Relaxed structures from a DFT study of interstitial H near the interface of nitrided SiO2 on Si0.75Ge0.25(110) strained to Si

They can include metastable forms and reference structures, such as a clean host or a free molecule. Learned potentials proposed many of the starting structures, and made any amorphous part.

A periodic cell (Ge24H5N8O68Si131, charge -1), relaxed in r2SCAN:
236
Lattice="10.8886 0 0 0 11.5491 0 -0.7137 -0.4219 31.6983" pbc="T T T"
Si 1.385 7.747 0.485
Si 2.502 5.599 0.6
Si 6.748 7.459 0.914
Si 2.848 9.51 0.863
Si 1.312 11.349 0.927
Si 7.827 1.728 0.951
Si 2.461 1.881 0.982
Si 1.069 3.772 0.998
Si 8.044 5.499 0.969
Si 8.023 9.42 1.031
Si 6.601 11.297 0.963
Si 6.593 3.691 1.174
Ge -0.032 7.584 2.61
Si 3.776 5.665 2.698
Si 9.36 1.752 2.767
Ge 5.315 7.487 2.837
Si 3.827 1.717 2.908
Si 10.665 3.717 2.921
Si 9.399 5.67 2.852
Si 3.984 9.464 2.886
Si 9.415 9.49 2.893
Si 5.255 11.389 2.885
Si 10.787 11.403 2.857
Ge 5.142 3.713 3.001
Si 7.984 1.777 4.708
Si 2.536 5.643 4.709
Si 1.174 7.538 4.723
Si 1.186 3.724 4.79
Si 6.655 3.723 4.84
Si 8.024 5.649 4.781
Si 6.631 7.517 4.826
Ge 2.554 9.464 4.799
Ge 8.005 9.472 4.824
Si 1.134 11.38 4.84
Si 6.62 11.428 4.791
Ge 2.51 1.754 4.865
Ge 9.31 1.759 6.705
Si 3.918 5.631 6.651
Si 9.351 5.667 6.715
Si 5.27 7.554 6.742
Si 10.711 7.571 6.685
Ge 3.941 1.786 6.821
Si 5.315 3.737 6.76
Ge 10.729 3.731 6.751
Si 3.932 9.479 6.761
Si 9.338 9.464 6.798
Si 5.311 11.382 6.759
Si 10.686 11.366 6.751
Ge 2.548 5.64 8.629
Si 1.163 7.585 8.637
Si 7.968 1.774 8.691
Si 1.18 3.689 8.718
Si 6.621 3.692 8.691
Ge 7.98 5.647 8.669
Si 6.592 7.584 8.698
Si 2.565 9.462 8.681
Si 7.986 9.477 8.725
Ge 1.173 11.402 8.702
Si 6.635 11.396 8.704
Si 2.544 1.8 8.757
Si 9.325 1.774 10.621
Si -0.168 3.667 10.637
Ge 5.245 3.716 10.638
Si 3.897 5.673 10.594
Si -0.151 7.612 10.612
Si 5.251 7.574 10.632
Si 3.86 9.453 10.643
Si -0.202 -0.141 10.663
Si 3.849 1.786 10.697
Ge 9.385 5.646 10.654
Si 9.339 9.49 10.653
Ge 5.24 11.399 10.67
Si 7.954 1.778 12.54
Ge 2.499 5.657 12.525
Si 1.177 -0.145 12.574
Si 2.534 1.766 12.649
Si 1.155 3.675 12.572
Si 6.605 3.677 12.587
Ge 7.947 5.649 12.628
Si 1.132 7.615 12.585
Si 6.559 7.583 12.582
Si 2.539 9.496 12.589
Ge 7.974 9.494 12.633
Si 6.592 -0.112 12.654
Ge -0.174 -0.165 14.542
Ge 9.286 1.789 14.509
Si -0.236 3.735 14.458
Si 5.236 3.654 14.481
Ge 3.931 5.642 14.492
Si -0.217 7.584 14.53
Si 5.263 7.63 14.53
Si 3.902 9.543 14.521
Si 5.293 -0.13 14.638
Si 3.865 1.751 14.615
Si 9.337 5.658 14.565
Si 9.314 9.478 14.621
Si 1.099 3.721 16.348
Si 6.529 3.682 16.401
Si 2.492 5.591 16.37
Ge 1.268 7.614 16.405
Si 6.655 7.653 16.428
Si 2.413 1.808 16.503
Ge 7.926 1.778 16.534
Ge 7.903 5.633 16.496
Si 2.579 9.587 16.454
Si 1.098 -0.142 16.557
Si 8.069 9.506 16.629
Si 6.581 -0.208 16.666
Si 3.904 5.641 18.186
Si 5.205 7.564 18.225
Si 5.192 3.716 18.296
Si -0.168 3.776 18.295
Si 9.424 5.703 18.307
Si 3.724 1.781 18.439
Si 9.337 1.869 18.448
Si -0.021 7.509 18.369
Si -0.259 -0.077 18.534
Si 5.064 -0.105 18.543
Si 3.785 9.382 18.463
Si 9.464 9.382 18.601
O 0.949 3.978 19.506
O 6.312 4.021 19.503
O 3.172 5.841 19.646
O 2.72 8.912 19.648
H 8.478 1.933 19.663
O 5.933 7.468 19.695
O 0.713 0.208 19.829
O 9.031 5.951 19.913
N 0.633 7.099 19.977
O 8.602 9.043 19.971
O 5.625 0.422 20.055
N 3.14 1.406 20.098
Si 1.646 1.04 20.849
Si 1.831 8.081 20.754
Si 10.26 6.345 20.947
Si 4.605 1.293 21.029
Si 1.022 3.915 21.137
Si 5.973 4.053 21.101
Si 3.417 5.688 21.246
O 4.929 2.853 21.303
Si 5.894 7.146 21.278
O 0.868 2.337 21.472
N 5.163 5.555 21.528
Si 8.53 8.473 21.5
O 1.088 9.252 21.603
O 2.483 4.425 21.659
O 7.405 7.34 21.741
N -0.265 4.878 21.786
O 7.311 3.586 21.892
N 2.796 7.168 21.905
O 9.822 7.579 21.911
O 1.984 0.118 22.117
O 5.112 8.296 22.113
O 8.315 9.78 22.396
O 4.656 0.643 22.49
O 8.208 0.929 22.482
Si 1.69 10.224 22.746
Si 7.767 2.438 22.975
Si 3.776 8.116 23.017
O 3.058 9.539 23.271
Si 8.034 11.063 23.319
Si 9.949 4.519 23.357
O 9.13 3.111 23.554
O 8.94 5.688 23.837
Si 5.484 0.754 23.884
O 6.444 2.111 23.904
O 0.643 10.411 23.925
O 6.525 11.052 23.908
O 0.404 4.479 24.251
O 4.177 7.528 24.469
O 9.051 10.968 24.556
O 6.697 6.838 24.689
O 4.385 0.644 25.052
Si -0.367 10.66 25.136
Si 8.099 6.161 25.153
O 0.634 6.879 25.497
Si 5.296 6.937 25.505
Si 0.835 5.257 25.596
O 2.331 4.841 25.931
O 4.848 5.457 25.902
O 8.939 7.307 25.927
O 0.072 0.414 25.987
H 7.83 5.01 26.02
O -0.326 9.339 26.069
Si -0.462 7.751 26.35
Si 4.203 0.009 26.54
O 4.969 10.14 26.514
Si 3.736 4.636 26.743
O -0.274 4.786 26.687
O 4.165 3.119 26.873
O 5.548 7.746 26.9
O 2.671 11.153 26.978
Si -0.41 0.804 27.484
O 9.002 0.135 27.628
O 4.914 0.898 27.643
Si 5.632 9.193 27.624
O -0.45 2.387 27.711
O -0.242 7.457 27.925
O 7.155 9.693 27.874
H 6.236 3.256 27.983
Si -0.167 3.939 28.048
O 3.572 5.385 28.194
Si 5.035 2.432 28.258
Si 1.947 10.769 28.383
O 0.646 0.162 28.543
O 1.304 4.158 28.642
O 1.524 9.213 28.594
Si 8.265 10.616 28.595
O 9.663 4.524 29.121
Si 0.741 7.881 29.135
O 4.832 9.208 29.067
O 3.792 2.943 29.243
O 9.409 9.633 29.187
Si 2.374 5.208 29.267
O 1.786 6.704 29.422
O 3.007 11.049 29.596
O 5.819 1.735 29.716
O 7.669 -0.127 29.849
O 8.337 2.473 29.861
Si 7.229 1.375 30.31
Si 4.048 9.984 30.267
Si 9.082 3.775 30.427
H 2.968 1.014 30.716
N -0.049 8.012 30.686
Si 9.725 9.318 30.736
Si 3.581 3.181 30.801
N 2.674 4.671 30.879
O 3.16 9.019 31.243
O 5.036 10.792 31.248
O 8.178 4.829 31.264
N 2.82 1.771 31.38
O -0.608 3.235 31.369
H 5.167 7.067 31.4
O -0.512 10.646 31.424
O 8.351 8.906 31.46
O 4.936 3.569 31.584

A periodic cell (Ge24H5N8O68Si131, net moment 1 μB), relaxed in r2SCAN:
236
Lattice="10.8886 0 0 0 11.5491 0 -0.7137 -0.4219 31.6983" pbc="T T T"
Si 1.387 7.747 0.471
Si 2.505 5.595 0.589
Si 7.831 1.725 0.947
Si 6.746 7.459 0.908
Si 2.853 9.507 0.854
Si 1.309 11.346 0.921
Si 2.462 1.877 0.973
Si 1.066 3.771 0.988
Si 8.047 5.499 0.958
Si 8.024 9.418 1.025
Si 6.6 11.3 0.956
Si 6.597 3.692 1.166
Ge -0.028 7.585 2.599
Si 3.778 5.665 2.689
Si 9.355 1.755 2.765
Si 9.401 5.675 2.843
Ge 5.317 7.485 2.83
Si 3.822 1.723 2.903
Si 10.668 3.714 2.915
Si 3.981 9.467 2.884
Si 9.414 9.494 2.89
Si 5.255 11.388 2.885
Si 10.789 11.402 2.855
Ge 5.147 3.708 2.998
Si 7.986 1.776 4.71
Si 2.54 5.641 4.7
Si 1.172 7.543 4.713
Si 1.182 3.732 4.785
Si 6.654 3.727 4.837
Si 8.027 5.648 4.771
Si 6.629 7.523 4.822
Ge 2.556 9.462 4.797
Ge 8.007 9.472 4.82
Si 1.131 11.384 4.839
Si 6.615 11.434 4.792
Ge 2.511 1.752 4.865
Si 3.914 5.638 6.647
Ge 9.308 1.763 6.707
Ge 10.729 3.728 6.749
Si 9.346 5.674 6.71
Si 5.272 7.554 6.739
Si 10.715 7.567 6.679
Ge 3.937 1.793 6.822
Si 5.313 3.738 6.759
Si 3.928 9.485 6.762
Si 9.338 9.47 6.798
Si 5.31 11.382 6.761
Si 10.689 11.365 6.754
Ge 2.548 5.641 8.627
Si 1.158 7.591 8.637
Si 7.969 1.775 8.694
Si 1.176 3.697 8.718
Si 6.617 3.699 8.689
Ge 7.981 5.647 8.667
Si 6.588 7.591 8.698
Si 2.565 9.462 8.683
Si 7.988 9.477 8.725
Ge 1.17 11.408 8.707
Si 6.631 11.402 8.706
Si 2.544 1.8 8.759
Si 9.322 1.78 10.625
Si -0.169 3.668 10.639
Ge 5.246 3.716 10.64
Si 3.893 5.68 10.595
Si -0.152 7.611 10.614
Si 5.252 7.575 10.635
Si 3.856 9.458 10.648
Si -0.203 -0.14 10.668
Si 3.846 1.793 10.701
Ge 9.379 5.652 10.656
Si 9.335 9.496 10.658
Ge 5.241 11.398 10.674
Si 7.954 1.779 12.545
Ge 2.499 5.657 12.528
Si 1.174 -0.139 12.579
Si 1.152 3.681 12.575
Si 6.601 3.683 12.591
Ge 7.947 5.649 12.632
Si 1.129 7.619 12.588
Si 6.557 7.588 12.586
Si 2.537 9.497 12.595
Ge 7.974 9.494 12.638
Si 6.589 -0.106 12.66
Si 2.532 1.768 12.654
Ge -0.176 -0.165 14.548
Ge 9.282 1.794 14.515
Si -0.237 3.735 14.462
Si 5.233 3.654 14.486
Ge 3.928 5.646 14.499
Si -0.216 7.583 14.534
Si 5.263 7.631 14.536
Si 3.9 9.546 14.526
Si 5.291 -0.129 14.644
Si 3.861 1.755 14.62
Si 9.334 5.661 14.571
Si 9.312 9.482 14.627
Si 1.095 3.722 16.353
Si 6.527 3.684 16.404
Si 2.489 5.589 16.375
Ge 1.266 7.616 16.41
Si 6.654 7.656 16.433
Si 2.412 1.807 16.509
Ge 7.926 1.778 16.542
Ge 7.902 5.633 16.502
Si 2.579 9.587 16.458
Si 1.095 -0.14 16.562
Si 8.069 9.506 16.636
Si 6.578 -0.206 16.671
Si 3.902 5.64 18.192
Si 5.206 7.563 18.232
Si 5.195 3.715 18.302
Si -0.168 3.773 18.303
Si 9.424 5.703 18.314
Si 3.721 1.783 18.447
Si -0.019 7.507 18.377
Si -0.26 -0.079 18.542
Si 5.062 -0.105 18.549
Si 9.336 1.868 18.456
Si 3.783 9.382 18.468
Si 9.463 9.38 18.609
O 0.95 3.979 19.508
O 6.314 4.024 19.504
O 3.172 5.835 19.649
O 2.718 8.905 19.646
H 8.472 1.93 19.668
O 5.932 7.47 19.698
O 0.717 0.206 19.829
O 9.031 5.95 19.916
N 0.633 7.098 19.98
O 8.602 9.038 19.974
O 5.626 0.422 20.055
N 3.141 1.403 20.1
Si 1.831 8.079 20.76
Si 1.647 1.038 20.855
Si 4.606 1.292 21.034
Si 10.259 6.342 20.953
Si 1.022 3.914 21.142
Si 5.976 4.052 21.105
O 4.93 2.853 21.297
Si 3.418 5.685 21.252
Si 5.894 7.145 21.284
O 0.868 2.335 21.471
N 5.165 5.554 21.529
Si 8.53 8.472 21.508
O 1.091 9.253 21.603
O 2.485 4.422 21.661
O 7.407 7.336 21.741
N -0.265 4.875 21.787
O 7.314 3.583 21.891
N 2.798 7.166 21.907
O 9.823 7.579 21.914
O 1.987 0.116 22.12
O 5.113 8.296 22.115
O 8.312 9.78 22.398
O 4.658 0.642 22.492
O 8.209 0.926 22.485
Si 1.691 10.222 22.751
Si 7.769 2.436 22.979
Si 3.778 8.115 23.022
O 3.059 9.537 23.274
Si 8.034 11.062 23.324
Si 9.951 4.517 23.361
O 9.132 3.11 23.556
O 8.945 5.688 23.841
Si 5.486 0.755 23.888
O 6.444 2.112 23.905
O 0.642 10.408 23.926
O 6.525 11.052 23.913
O 0.411 4.477 24.247
O 4.179 7.522 24.47
O 9.051 10.964 24.561
O 6.702 6.839 24.687
O 4.384 0.648 25.053
Si -0.366 10.66 25.138
Si 8.103 6.163 25.155
O 0.636 6.88 25.49
Si 5.301 6.934 25.504
Si 0.84 5.259 25.59
O 2.337 4.847 25.929
O 4.857 5.453 25.901
O 8.942 7.31 25.928
O 0.073 0.415 25.987
H 7.833 5.014 26.024
O -0.32 9.341 26.076
Si -0.457 7.751 26.347
Si 4.202 0.007 26.537
O 4.966 10.137 26.511
Si 3.74 4.637 26.738
O -0.27 4.786 26.68
O 4.165 3.118 26.871
O 5.551 7.743 26.9
O 2.67 11.154 26.978
Si -0.408 0.806 27.483
O 9.002 0.14 27.631
O 4.912 0.893 27.646
Si 5.633 9.19 27.618
O -0.448 2.388 27.714
O -0.232 7.452 27.922
O 7.155 9.695 27.87
H 6.239 3.244 27.979
Si -0.164 3.94 28.04
Si 5.031 2.43 28.247
O 3.576 5.386 28.192
Si 1.947 10.771 28.381
O 0.644 0.162 28.545
O 1.303 4.161 28.643
O 1.53 9.214 28.601
Si 8.264 10.616 28.588
O 9.665 4.527 29.115
Si 0.748 7.879 29.129
O 4.836 9.207 29.065
O 3.791 2.941 29.238
O 9.407 9.631 29.182
Si 2.377 5.209 29.261
O 1.793 6.705 29.436
O 3.007 11.052 29.598
O 5.813 1.734 29.722
O 7.669 -0.13 29.85
O 8.333 2.474 29.86
Si 7.227 1.372 30.298
Si 4.051 9.986 30.258
Si 9.081 3.778 30.416
H 2.965 1.009 30.711
N -0.048 8.01 30.683
Si 9.724 9.314 30.727
Si 3.583 3.177 30.794
N 2.676 4.666 30.875
O 3.168 9.02 31.243
O 5.037 10.793 31.247
O 8.179 4.834 31.256
N 2.824 1.766 31.378
O -0.615 3.236 31.368
H 5.162 7.063 31.397
O -0.516 10.641 31.425
O 8.352 8.902 31.459
O 4.934 3.569 31.585

A periodic cell (Ge24H5N8O68Si131, net moment 1 μB), relaxed in r2SCAN:
236
Lattice="10.8886 0 0 0 11.5491 0 -0.7137 -0.4219 31.6983" pbc="T T T"
Si 1.353 7.765 0.525
Si 2.523 5.634 0.691
Si 7.776 1.766 0.863
Si 7.979 5.507 0.927
Si 6.705 7.485 0.893
Si 2.836 9.53 0.862
Si 6.555 11.338 0.923
Si 7.972 9.453 1.008
Si 1.263 11.338 0.987
Si 2.358 1.877 1.091
Si 6.529 3.695 1.14
Si 1.077 3.841 1.103
Ge 10.806 7.603 2.617
Si 9.328 1.771 2.716
Si 3.791 5.715 2.741
Si 9.329 5.691 2.83
Si 3.798 1.737 2.942
Si 10.601 3.749 2.949
Ge 5.32 7.529 2.851
Si 3.968 9.49 2.876
Si 9.356 9.508 2.88
Si 5.232 11.421 2.865
Si 10.73 11.407 2.878
Ge 5.113 3.734 2.992
Si 7.957 1.8 4.679
Si 2.508 5.668 4.725
Si 1.14 7.557 4.729
Si 6.633 3.748 4.833
Si 1.151 3.75 4.804
Si 7.994 5.678 4.786
Si 6.609 7.546 4.849
Ge 2.53 9.483 4.792
Ge 7.98 9.494 4.832
Si 1.104 11.399 4.847
Si 6.596 11.451 4.777
Ge 2.476 1.777 4.89
Ge 9.291 1.779 6.686
Si 3.895 5.651 6.66
Si 9.33 5.69 6.716
Si 10.691 7.592 6.691
Ge 3.922 1.806 6.834
Si 5.29 3.758 6.758
Ge 10.704 3.754 6.768
Si 5.241 7.574 6.751
Si 3.906 9.499 6.762
Si 9.322 9.485 6.805
Si 5.288 11.399 6.753
Si 10.666 11.385 6.763
Ge 2.527 5.659 8.644
Si 1.144 7.609 8.645
Si 7.949 1.786 8.682
Si 1.163 3.707 8.732
Si 6.604 3.709 8.689
Ge 7.959 5.668 8.675
Si 6.57 7.609 8.703
Si 2.549 9.484 8.683
Si 7.971 9.495 8.726
Ge 1.155 11.421 8.713
Si 6.614 11.407 8.697
Si 2.528 1.817 8.769
Si 9.309 1.784 10.619
Si -0.186 3.677 10.647
Ge 5.231 3.727 10.641
Si 3.889 5.689 10.605
Si -0.166 7.625 10.622
Si 5.239 7.59 10.641
Si 3.849 9.467 10.64
Si -0.219 -0.129 10.669
Ge 5.231 -0.139 10.667
Si 3.841 1.795 10.703
Ge 9.374 5.662 10.662
Si 9.325 9.504 10.651
Si 7.942 1.785 12.541
Ge 2.491 5.667 12.533
Si 1.169 -0.138 12.581
Si 1.15 3.682 12.577
Si 6.594 3.685 12.591
Ge 7.935 5.657 12.634
Si 1.121 7.624 12.593
Si 6.548 7.593 12.589
Si 2.532 9.502 12.596
Ge 7.963 9.503 12.641
Si 6.578 -0.101 12.658
Si 2.525 1.772 12.655
Ge 9.286 1.794 14.507
Si -0.238 3.736 14.462
Si 5.23 3.657 14.488
Ge 3.926 5.648 14.5
Si -0.228 7.592 14.533
Si 5.256 7.638 14.536
Si 3.891 9.547 14.534
Ge -0.18 -0.165 14.552
Si 5.29 -0.134 14.648
Si 3.866 1.751 14.618
Si 9.338 5.661 14.564
Si 9.301 9.485 14.636
Si 1.1 3.718 16.353
Si 6.537 3.677 16.406
Si 2.484 5.591 16.381
Ge 1.258 7.614 16.417
Si 6.658 7.651 16.434
Si 2.413 1.804 16.507
Ge 7.926 1.768 16.539
Ge 7.905 5.632 16.502
Si 2.573 9.587 16.469
Si 1.096 -0.144 16.568
Si 6.576 -0.217 16.676
Si 8.064 9.505 16.651
Si 3.904 5.637 18.188
Si 5.209 7.558 18.218
Si 5.197 3.711 18.297
Si -0.168 3.767 18.297
Si 9.417 5.691 18.325
Si 3.742 1.774 18.428
Si -0.035 7.502 18.377
Si -0.25 -0.081 18.539
Si 5.08 -0.118 18.538
Si 9.339 1.862 18.454
Si 3.792 9.379 18.458
Si 9.461 9.386 18.617
O 0.951 3.96 19.523
O 6.298 3.983 19.547
H 8.495 1.928 19.684
O 3.181 5.84 19.665
O 5.93 7.453 19.705
O 2.753 8.896 19.679
O 0.719 0.197 19.856
O 9.035 5.929 19.952
N 0.629 7.083 19.999
O 8.618 9.072 20.032
O 5.634 0.398 20.085
N 3.16 1.424 20.116
Si 1.838 8.061 20.74
Si 1.666 1.038 20.845
Si 4.62 1.282 21.021
Si 10.269 6.329 20.965
Si 1.04 3.894 21.14
Si 5.967 4.039 21.129
Si 3.417 5.673 21.254
Si 5.885 7.131 21.274
O 4.96 2.818 21.413
O 0.888 2.32 21.508
Si 8.519 8.429 21.511
N 5.162 5.541 21.564
O 1.095 9.234 21.601
O 2.499 4.405 21.68
N -0.234 4.863 21.82
O 7.392 7.306 21.768
O 7.316 3.58 21.946
N 2.792 7.151 21.924
O 9.812 7.554 21.955
O 2.052 0.11 22.111
O 5.118 8.298 22.123
O 4.732 0.607 22.515
O 8.211 9.713 22.475
O 8.124 0.878 22.592
Si 1.703 10.22 22.71
Si 7.789 2.455 23.015
Si 3.768 8.108 22.999
O 3.047 9.527 23.305
Si 10.014 4.483 23.379
Si 8.104 11.007 23.368
O 9.186 3.057 23.571
O 0.602 10.452 23.846
Si 5.422 0.893 23.917
O 8.961 5.606 23.877
O 6.466 2.138 23.993
O 6.513 11.074 24.113
O 0.475 4.448 24.286
O 4.212 7.553 24.465
O 9.039 10.86 24.646
O 6.755 6.872 24.729
H 6.279 10.505 24.887
O 4.359 0.724 25.108
Si -0.305 10.629 25.134
Si 8.168 6.183 25.168
Si 5.327 6.973 25.488
Si 0.94 5.186 25.641
O 0.811 6.823 25.584
O 9.074 7.354 25.818
O 0.089 0.425 25.936
O 4.857 5.514 25.933
O 2.416 4.646 26.039
H 7.884 5.107 26.124
O -0.15 9.315 26.059
Si -0.339 7.726 26.345
O 5.15 10.214 26.392
Si 4.147 -0.067 26.525
O -0.221 4.782 26.697
Si 3.841 4.681 26.846
O 5.528 7.791 26.886
O 2.67 10.945 26.914
O 4.642 3.276 27.043
Si -0.404 0.816 27.434
O 9.008 0.149 27.564
Si 5.671 9.222 27.606
O 4.713 0.814 27.726
O -0.431 2.393 27.671
O 7.206 9.672 27.82
O -0.272 7.451 27.933
Si -0.161 3.937 28.061
Si 4.846 2.303 28.331
O 3.598 5.321 28.313
Si 1.911 10.703 28.361
O 0.659 0.156 28.465
O 1.489 9.172 28.611
Si 8.253 10.665 28.561
O 1.308 4.137 28.675
O 4.808 9.313 28.984
O 9.648 4.543 29.09
O 6.212 2.276 29.182
Si 0.688 7.859 29.172
O 9.394 9.739 29.214
O 3.635 2.702 29.293
Si 2.336 5.202 29.345
O 1.758 6.694 29.426
O 2.962 11.065 29.545
O 7.459 -0.004 29.647
O 8.614 2.39 29.947
Si 7.279 1.523 30.189
Si 4.018 10.032 30.247
Si 9.158 3.823 30.458
H 2.703 0.982 30.733
N -0.105 8.012 30.696
Si 9.693 9.344 30.758
Si 3.441 3.099 30.857
N 2.655 4.644 30.926
O 8.109 4.788 31.213
O 3.151 9.059 31.213
O 5.013 10.896 31.164
N 2.635 1.731 31.414
O -0.482 3.459 31.386
H 5.107 7.098 31.388
O 8.277 8.965 31.406
O -0.535 10.66 31.443
O 4.902 3.345 31.476

A periodic cell (Ge24H5N8O68Si131, net moment 1 μB), relaxed in r2SCAN:
236
Lattice="10.8886 0 0 0 11.5491 0 -0.7137 -0.4219 31.6983" pbc="T T T"
Si 1.351 7.762 0.528
Si 2.524 5.633 0.696
Si 7.778 1.765 0.865
Si 7.984 5.505 0.924
Si 6.709 7.484 0.892
Si 2.834 9.528 0.862
Si 6.56 11.336 0.927
Si 7.976 9.451 1.007
Si 1.264 11.337 0.989
Si 2.359 1.875 1.096
Si 6.532 3.695 1.14
Si 1.077 3.839 1.104
Ge 10.808 7.602 2.619
Si 9.328 1.769 2.719
Si 3.793 5.714 2.743
Si 9.329 5.692 2.83
Ge 5.321 7.53 2.849
Si 3.799 1.737 2.943
Si 10.601 3.749 2.948
Si 3.968 9.489 2.873
Si 9.358 9.507 2.877
Si 5.231 11.42 2.864
Si 10.729 11.406 2.877
Ge 5.115 3.735 2.992
Si 7.956 1.799 4.68
Si 2.508 5.667 4.728
Si 1.139 7.554 4.734
Si 1.151 3.75 4.803
Si 6.633 3.748 4.835
Si 7.994 5.679 4.787
Si 6.608 7.545 4.848
Ge 2.53 9.481 4.791
Ge 7.98 9.493 4.831
Si 1.104 11.398 4.845
Si 6.596 11.451 4.777
Ge 2.475 1.776 4.89
Ge 9.292 1.777 6.687
Si 3.894 5.649 6.662
Si 9.33 5.69 6.716
Si 10.691 7.591 6.694
Ge 3.921 1.804 6.835
Si 5.289 3.756 6.759
Ge 10.703 3.753 6.768
Si 5.24 7.572 6.751
Si 3.904 9.497 6.763
Si 9.321 9.484 6.806
Si 5.287 11.396 6.753
Si 10.666 11.383 6.762
Ge 2.524 5.659 8.645
Si 1.141 7.609 8.648
Si 7.948 1.784 8.682
Si 1.161 3.706 8.732
Si 6.603 3.707 8.689
Ge 7.958 5.665 8.676
Si 6.569 7.607 8.702
Si 2.546 9.482 8.684
Si 7.97 9.493 8.727
Ge 1.153 11.419 8.713
Si 6.613 11.405 8.699
Si 2.526 1.815 8.77
Si 9.306 1.781 10.619
Si -0.189 3.675 10.646
Ge 5.229 3.725 10.641
Si 3.886 5.687 10.607
Si -0.168 7.622 10.625
Si 5.236 7.587 10.64
Si 3.846 9.464 10.641
Si -0.221 -0.132 10.67
Ge 5.229 -0.141 10.669
Si 3.838 1.793 10.704
Ge 9.371 5.658 10.665
Si 9.322 9.5 10.654
Si 7.939 1.782 12.542
Ge 2.487 5.664 12.534
Si 1.165 -0.141 12.581
Si 1.146 3.679 12.577
Si 6.591 3.682 12.592
Ge 7.932 5.655 12.637
Si 1.117 7.621 12.596
Si 6.546 7.59 12.588
Si 2.528 9.499 12.595
Ge 7.961 9.5 12.645
Si 6.577 -0.105 12.66
Si 2.522 1.769 12.656
Ge 9.282 1.79 14.509
Si -0.242 3.733 14.462
Si 5.224 3.655 14.488
Ge 3.921 5.646 14.501
Si -0.23 7.589 14.537
Si 5.252 7.635 14.533
Si 3.887 9.543 14.531
Ge -0.181 -0.168 14.555
Si 5.285 -0.136 14.647
Si 3.86 1.749 14.621
Si 9.334 5.658 14.567
Si 9.299 9.482 14.64
Si 1.094 3.716 16.354
Si 6.531 3.675 16.405
Si 2.478 5.589 16.382
Ge 1.251 7.612 16.423
Si 6.657 7.649 16.427
Si 2.409 1.803 16.512
Ge 7.924 1.769 16.54
Ge 7.901 5.628 16.506
Si 2.57 9.582 16.467
Si 1.093 -0.146 16.571
Si 6.575 -0.216 16.673
Si 8.062 9.503 16.657
Si 3.904 5.631 18.185
Si 5.211 7.55 18.212
Si 5.196 3.705 18.3
Si -0.173 3.768 18.298
Si 9.411 5.692 18.331
Si 3.736 1.77 18.436
Si -0.045 7.504 18.382
Si -0.255 -0.081 18.545
Si 5.075 -0.118 18.54
Si 9.335 1.861 18.456
Si 3.795 9.372 18.455
Si 9.451 9.388 18.636
O 0.95 3.964 19.519
O 6.306 3.984 19.538
H 8.487 1.927 19.682
O 3.182 5.84 19.661
O 5.946 7.439 19.69
O 2.75 8.887 19.668
O 0.716 0.201 19.856
O 9.031 5.93 19.955
N 0.624 7.082 19.999
O 5.634 0.397 20.076
N 3.157 1.413 20.12
O 8.615 9.084 20.051
Si 1.837 8.056 20.735
Si 1.661 1.04 20.851
Si 4.621 1.275 21.028
Si 10.26 6.338 20.971
Si 1.04 3.9 21.136
Si 5.979 4.028 21.125
Si 3.425 5.669 21.248
Si 5.898 7.121 21.262
O 4.958 2.817 21.391
O 0.886 2.328 21.504
Si 8.511 8.45 21.54
N 5.169 5.535 21.557
O 1.102 9.234 21.591
O 2.501 4.406 21.675
N -0.233 4.87 21.82
O 7.398 7.298 21.767
O 7.327 3.563 21.934
N 2.794 7.148 21.917
O 9.811 7.566 21.96
O 2.028 0.115 22.124
O 5.121 8.293 22.096
O 4.72 0.6 22.509
O 8.184 9.712 22.506
O 8.147 0.865 22.611
Si 1.699 10.216 22.709
Si 7.79 2.431 23.014
Si 3.775 8.114 22.974
O 3.055 9.529 23.292
Si 10.015 4.476 23.374
Si 8 10.998 23.43
O 9.182 3.063 23.574
Si 5.487 0.819 23.896
O 8.981 5.617 23.879
O 0.611 10.41 23.859
O 6.453 2.143 23.974
O 6.491 11.066 24.152
O 0.479 4.445 24.284
O 4.22 7.558 24.448
O 6.764 6.859 24.722
O 9.027 10.846 24.655
O 4.35 0.736 25.077
Si -0.329 10.618 25.118
Si 8.179 6.174 25.166
Si 5.333 6.967 25.455
Si 0.938 5.193 25.632
O 0.806 6.83 25.579
H 5.815 10.359 25.586
O 9.064 7.346 25.841
O 0.1 0.416 25.917
O 2.416 4.661 26.04
O 4.86 5.529 25.951
H 7.886 5.093 26.115
O -0.161 9.32 26.076
Si -0.344 7.73 26.346
O 5.182 10.257 26.364
Si 4.101 0.024 26.49
O -0.217 4.789 26.695
Si 3.837 4.689 26.848
O 5.528 7.828 26.846
O 2.702 10.905 26.908
O 4.637 3.282 27.043
Si -0.388 0.822 27.407
O 9.021 0.164 27.564
Si 5.714 9.19 27.644
O 4.709 0.823 27.717
O -0.411 2.396 27.658
O 7.22 9.692 27.803
O -0.267 7.447 27.936
Si -0.154 3.94 28.054
Si 4.85 2.318 28.334
O 3.603 5.324 28.32
O 0.678 0.159 28.438
Si 1.913 10.692 28.357
O 1.498 9.166 28.611
Si 8.278 10.685 28.561
O 1.313 4.141 28.674
O 4.798 9.34 28.955
O 9.651 4.537 29.085
O 6.216 2.272 29.176
Si 0.689 7.854 29.174
O 9.4 9.74 29.21
O 3.635 2.699 29.296
Si 2.339 5.202 29.351
O 1.767 6.696 29.432
O 2.967 11.073 29.532
O 7.457 -0.003 29.638
O 8.618 2.386 29.944
Si 7.282 1.524 30.193
Si 4.011 10.046 30.253
Si 9.164 3.821 30.456
H 2.685 0.99 30.724
N -0.105 8.01 30.694
Si 9.696 9.343 30.759
Si 3.442 3.098 30.861
N 2.659 4.643 30.93
O 8.113 4.784 31.208
O 3.147 9.062 31.202
O 5.027 10.893 31.154
N 2.635 1.729 31.415
O -0.475 3.457 31.382
H 5.115 7.1 31.383
O 8.271 8.971 31.393
O -0.531 10.66 31.438
O 4.906 3.341 31.472
